First-principles data

| crystal | symmetry | system | theory | remark | result |
|---|---|---|---|---|---|
| TiWP2 | P-3m1 | (10-10) surface, 11.0 Å film | r2SCAN | - | surface energy per unit area 1.6 J m⁻² |
| B19 VPt | Pmma | (001) surface, 19.0 Å film | HSE06 | doubtful: it includes the strain energy of another functional's geometry | surface energy per unit area 2.1 J m⁻² |
| Na4GaI5 | C2/m | - | PBEsol | - | average volume per atom 33 A^3/atom |
| BaPd2Au(11-20) slab | R-3m | 6.9 Å thick layer | HISS | doubtful: it includes the strain energy of another functional's geometry | surface energy per unit area 0.8 J m⁻² |
| NbCuSn | Pnma | - | PBEsol | - | lowest q = 0 optical phonon frequency ν_opt (minus sign if imaginary) 73.09 1/cm |
| ZrNi4Cu | F-43m | neutral Cu vacancy, 24-atom cell | BLYP | - | near-Fermi-level density of states (DOS, window half-width ≈ 0.4 eV) 0.732 states/eV per atom |
| ordered Hg0.5Zn0.5S | P-4m2 | P dopant on a S site, on 1 of 16 sublattice sites | PET-MAD-S 1.6 (machine-learned potential) | - | energy of substitution 1.5 eV |
| MnFe3 | P63/mmc | (0001) surface, 9.7 Å film | HSE06 | - | work function Φ 4.7 eV |
| K2HfHF5 | Amm2 | - | SevenNet-l3i5 (machine-learned potential) | doubtful: the cell and its end members may not have kept one structure | ΔH_mix relative to K2HfH6 (P-62m) and K2HfF6 (P-62m) 13.97 meV/atom |
| K3VO8 | I-42m | Ti dopant on a vanadium site, on 1 of 4 sublattice sites | HSE06 | doubtful | calculated largest spacing between adjacent energy levels near the Fermi level 2.170 eV |
| Cu9Zn2Ge | P4/mmm | Cd dopant on a Zn site, on 1 of 8 sublattice sites | HSE06 | - | near-Fermi-level density of states (DOS, window half-width ≈ 0.4 eV) 0.219 states/eV per atom |
| FePt3Ga(010) slab | C2/c | 7.2 Å thick layer | HSEsol | - | net magnetic moment μ 0.9 μB/atom |